Computed values

Task: estimate the GGA-PBEsol result for cubic CNb (uniaxial strain ε = +1.5% along [001]).
Answer: DOS within ~0.2 eV of E_F 0.366 states/eV per atom, average Fermi velocity 8.098 10⁵ m/s, orientationally averaged unscreened plasma frequency 7.514 eV, ħω_p,ab 7.556 eV, intraband plasma energy for polarisation parallel to the c axis 7.429 eV and direction-averaged resistivity scaling figure of merit (ρ_0λ) 7.129 10⁻¹⁶ Ω m²

Task: estimate the GGA-PBE result for LaRu2Si2 (I4/mmm, tetragonal) (in the LaNi2Si2 lattice).
Answer: DOS within ~0.2 eV of E_F 0.511 states/eV per atom

Task: estimate the GGA-PBE result for CN2NbW2 (P-6m2, hexagonal).
Answer: DOS within ~0.2 eV of E_F 0.306 states/eV per atom

Task: estimate the r²SCAN result for B2 RuTi (Pm-3m, cubic).
Answer: DOS within ~0.2 eV of E_F 0.240 states/eV per atom, average Fermi velocity 6.701 10⁵ m/s, orientationally averaged unscreened plasma frequency 4.706 eV and direction-averaged resistivity scaling figure of merit (ρ_0λ) 16.60 10⁻¹⁶ Ω m²

When Na (bcc, Im-3m) at ambient pressure is measured, the plasma energy is 5.71 eV (optical).
Task: estimate the WC result for body-centered cubic Na (at 8 GPa).
Answer: DOS within ~0.2 eV of E_F 0.352 states/eV per atom, average Fermi velocity 11.97 10⁵ m/s, orientationally averaged unscreened plasma frequency 7.412 eV and direction-averaged resistivity scaling figure of merit (ρ_0λ) 10.43 10⁻¹⁶ Ω m²

Task: estimate the RPBE result for kotulskite (PdTe) (+0.75% (0001) biaxial strain).
Answer: DOS within ~0.2 eV of E_F 0.492 states/eV per atom and average Fermi velocity 6.071 10⁵ m/s

Task: estimate the GGA-PBE result for L12 Al3Sc (Pm-3m, cubic).
Answer: DOS within ~0.2 eV of E_F 0.340 states/eV per atom and average Fermi velocity 6.991 10⁵ m/s

Task: estimate the DFT-LDA result for NbRuTaW (F-43m, cubic).
Answer: DOS within ~0.2 eV of E_F 0.520 states/eV per atom and average Fermi velocity 3.323 10⁵ m/s